DFT results

With r²SCAN, we obtain for the V_O + 2F defect close to the orthorhombic Hf0.5Zr0.5O2(100)/amorphous SiO2 interface (5.7 Å from interface 1 on the amorphous SiO2 side) (remark: one site in one model; shallow levels aren't counted) a stable charge across the gap of orthorhombic Hf0.5Zr0.5O2 of 0.00 e.